Calculated properties

Q³ α-cristobalite SiO2(101) surface (4.9 SiOH nm⁻²), band of the bend of OH bonded to Si (one mode per cell) at the reacting site after the step O-H* + Hf(OEt)4 → O-Hf(OEt)3* + EtOH, 1.6 nm² cell by GGA-PBEsol (remark: not checked against measurements; the product may have lower forms; rough, from few k-points) => infrared band strength per cell, summed over the two in-plane axes 7.5 km/mol
cubic AlMo3 in #223, freestanding 0.61 nm (110) film, 7 atomic layers, both faces Mo-terminated and cut 0.87 Å above the next Al layer, 300 K, current along [1-10] by PBEsol on rescaled r2SCAN geometries (remark: not checked against measurements; functionals differ widely on its moments) => width-normalised ballistic conductance for a chemical potential shift of -0.2 eV 3.99 G₀/nm, width-normalised ballistic conductance for a chemical potential shift of -0.1 eV 4.13 G₀/nm, width-normalised ballistic conductance for a chemical potential shift of +0.1 eV 4.30 G₀/nm, width-normalised ballistic conductance for a chemical potential shift of +0.2 eV 3.86 G₀/nm
bare monoclinic HfO2(-111), one impact of a neutral 5 eV Cl atom, incident along the normal, on a line that passes 0.80 Å from O 1.2 Å below the top and 1.59 Å from Hf 1.2 Å below the top, slab at 0 K by r2SCAN molecular dynamics (remark: one trajectory, not a mean) => Cl projectile depth at deepest penetration (from the topmost host atom, positive downward) -0.16 Å, projectile–Hf d_min over the whole run 2.08 Å, projectile–O d_min over the whole run 2.05 Å
N substituting for O in a TiN(001)/monoclinic HfO2(010)/TiN(001) stack carrying 3.7 extra O atoms per nm², 4.3 Å from the electrode's outer plane at interface 1, in the monoclinic HfO2, at a site bonded to 3 Hf, 9.4×10¹³ per cm² by r²SCAN (remark: one site in one model; only its sign was checked against measurements) => Δφ_bn (positive if EWF rises) 0.15 eV